Calculated properties

[PBEsol ΔSCF on r2SCAN+rVV10 geometries] clean amorphous InGaZnO4, surface O atom (bonded to Ga and In, and to Zn of the adsorbate; 1.0 Å below the adsorbate-free surface's top heavy atom; one of 2 alike) beside reacted ZnEt2 (split into C2H5Zn (on O) and C2H5 (on In)), areal coverage of 0.86 per square nanometer (remark: its lab check passed, but had no case like this; one small patch, and a learned potential made the glass; other products may be lower): core-level O 1s binding energy (from the vacuum level of the adsorbate-free surface, calibrated to one measured line) = 535.94 eV, core-level O 1s binding-energy shift (relative to the substrate's own line) = -0.14 eV
[transition-state theory on optB88-vdW//r2SCAN+rVV10] amorphous SiO2 with 4.1 OH per nm², reaction OH* + HCOOH → O2CH* + H2O, 1.45 nm² cell, gas at 10 Pa (remark: not checked against measurements; one patch of a glass that a learned potential made; other bonds change too; the slab has a lower form; with estimated vibrations): Arrhenius activation energy of desorption of the gaseous product (250 °C) = 0.48 eV, log10 of the rate constant of desorption of the gaseous product in s⁻¹ (250 °C) = 11.1